Formula & System & Functional & Remark & Optical permittivity along a & Optical permittivity along b & Optical permittivity along c \\
\hline
anatase-type TiO2–HfO2 superlattice with (001) stacking & alternating layers 2 and 1 cation planes thick, no external stress, C2/c structure, ideal anatase setting with a ≤ b & DFT (LDA) & the same calculation in PBEsol on the r2SCAN+rVV10 structure missed its lab check & 5.81 & 5.81 & 5.29 \\
Ruddlesden-Popper phase Ca4Zr3O10 & (001)-oriented film under -2% biaxial strain, space group P21/c, axes of the ideal Ruddlesden-Popper cell with a ≤ b & DFT (LDA) & the same calculation in PBEsol on the r2SCAN+rVV10 structure missed its lab check; the Ruddlesden-Popper cell can't hold tilts that may lower it & 4.49 & 4.49 & 4.42 \\
potassium-substituted perovskite CaTiO3 with 1 O vacancy, 2 K for Ca per 8 formula units & min-energy config. found, stress = 0, SG Pm, axes apc ≤ bpc ≤ cpc & DFT-PBEsol & the same calculation in PBEsol on the r2SCAN+rVV10 structure missed its lab check & 5.92 & 6.02 & 5.83 \\
perovskite BaTiO3 where K substitutes for 1 Ba and Nb substitutes for 1 Ti, per 8 formula units & single SQS realization, lattice and atoms fully relaxed at zero pressure, Cm, axes apc ≤ bpc ≤ cpc & PBEsol on r2SCAN+rVV10 geometries & this method missed its lab check & 5.90 & 5.90 & 5.84 \\
perovskite BaTiO3 with 1 Zn for Ti and 1 O vacancy in 8 formula units & lowest arrangement found, stress-free, space group Cm, pseudocubic axes a ≤ b ≤ c & PBEsol on r2SCAN+rVV10 geometries & this method missed its lab check & 5.85 & 5.85 & 5.49 \\
Ruddlesden-Popper phase Ca5Sn4O13 & SG Cmc21, stress = 0, ideal RP axes a ≤ b & PBEsol on r2SCAN+rVV10 geometries & this method missed its lab check & 4.23 & 4.23 & 4.17 \\
CaTiO3 perovskite (1 In replacing Ti, 1 H interstitial, 8-f.u. cell) & zero-stress geometry in P1, lowest-energy atomic arrangement found, axes chosen so that apc ≤ bpc ≤ cpc & DFT (LDA) & the same calculation in PBEsol on the r2SCAN+rVV10 structure missed its lab check & 5.73 & 5.60 & 5.66 \\